1. cubic perovskite BaNbO3, point defect As_Nb, substituted fraction x = 1/7: DFT (r2SCAN) a-axis lattice constant 4.129 Å, ⟨dNN⟩ (dopant site, 6-fold coordination) 2.195 Å, ΔV/V (per-atom volumes) 2.189 %
2. Sb4STe5 [Pm], Bi substituting for Te (site 5 of 5), 10% Bi: r2SCAN+D3(BJ) a-axis lattice constant 7.316 Å, lattice constant b 4.224 Å, ⟨dNN⟩ (dopant site, 6-fold coordination) 3.161 Å
3. Ta2Nb4Si5 [C2/c]: DFT (r2SCAN) a-axis lattice constant 9.462 Å, lattice constant b 16.75 Å, cell parameter along the c axis 5.208 Å
4. Ge5Si4C [Cm]: DFT (r2SCAN) a-axis lattice constant 6.572 Å, lattice constant b 3.794 Å, cell parameter along the c axis 15.74 Å
5. BaIrGa2 [R-3m]: DFT (r2SCAN) a-axis lattice constant 4.301 Å, cell parameter along the c axis 17.76 Å, density 8.211 g/cc, nearest-neighbor distance averaged over all atoms 2.772 Å, minimum nearest-neighbour distance 2.548 Å
6. CdZn5S4Te2 [P3m1], point defect P_S (site 4 of 4), substituted fraction x = 1/16: DFT (r2SCAN) a-axis lattice constant 4.028 Å, cell parameter along the c axis 20.02 Å, ⟨dNN⟩ (dopant site, 4-fold coordination) 2.412 Å, ΔV/V (per-atom volumes) -0.008 %
7. Cd2SnGeAs4 [I-42m]: DFT (r2SCAN) a-axis lattice constant 5.905 Å, cell parameter along the c axis 12.29 Å
8. Ca2BiI [R-3m], point defect Te_I, substituted fraction x = 1/7: DFT (r2SCAN) a-axis lattice constant 4.633 Å, cell parameter along the c axis 22.88 Å, ⟨dNN⟩ (dopant site, 6-fold coordination) 3.285 Å, ΔV/V (per-atom volumes) -1.704 %
9. SrGd2O4 [Fd-3m], point defect Pb_Sr, substituted fraction x = 1/4: DFT (PBEsol) a-axis lattice constant 9.847 Å, ⟨dNN⟩ (dopant site, 4-fold coordination) 2.414 Å, ΔV/V (per-atom volumes) 0.258 %
10. Au6AgSn8 [R-3]: DFT (r2SCAN) a-axis lattice constant 8.071 Å, cell parameter along the c axis 19.18 Å, density 10.31 g/cc, nearest-neighbor distance averaged over all atoms 2.802 Å, minimum nearest-neighbour distance 2.743 Å
11. Y6SiS5 [C2/m], Se substituting for S (site 2 of 3), 20% Se: DFT (r2SCAN) a-axis lattice constant 6.907 Å, lattice constant b 11.96 Å, cell parameter along the c axis 6.884 Å, ⟨dNN⟩ (dopant site, 6-fold coordination) 2.886 Å, ΔV/V (per-atom volumes) 2.073 %
12. MnB [Cmcm], Lu substituting for Mn, 8.33% Lu: DFT (r2SCAN) a-axis lattice constant 3.037 Å, lattice constant b 7.840 Å, cell parameter along the c axis 2.971 Å, ⟨dNN⟩ (dopant site, 7-fold coordination) 2.373 Å, ΔV/V (per-atom volumes) 5.996 %
13. Ag2AlTe3 [Cc]: DFT (r2SCAN) a-axis lattice constant 7.696 Å, lattice constant b 13.46 Å, cell parameter along the c axis 7.554 Å, density 5.607 g/cc, nearest-neighbor distance averaged over all atoms 2.661 Å, angle between the a and c axes of the conventional cell 108.8 degrees
14. Mg2Pd5Al [Pbam]: DFT (r2SCAN) a-axis lattice constant 5.440 Å, lattice constant b 10.62 Å, cell parameter along the c axis 4.126 Å, density 8.470 g/cc, nearest-neighbor distance averaged over all atoms 2.602 Å, minimum nearest-neighbour distance 2.546 Å
15. BeCu2I4 [I-42m]: DFT (r2SCAN) a-axis lattice constant 6.056 Å, cell parameter along the c axis 11.33 Å
16. zinc-blende ZnS: hybrid DFT (HSE06) a-axis lattice constant 5.425 Å [measured: a = 5.409 Å (β, 300 K)]